First-principles data

At the DD-PBE0 on HSE06 geometries level, N_O-Al_Si in low quartz (SiO2) (charge 0, spin 1, about C1 symmetry, nucleus: O with 2 Si at 1.59 to 1.62 Å, 2.68 Å from the atom with the most spin) shows an isotropic ¹⁷O hyperfine coupling a of -1.37 MHz, an axial ¹⁷O hyperfine coupling b (A∥ = a + 2b) of -2.61 MHz, a quadrupole coupling eQVzz/h of ¹⁷O of -5.39 MHz and a net spin on the atom (in its Voronoi cell) of 0.029 electrons.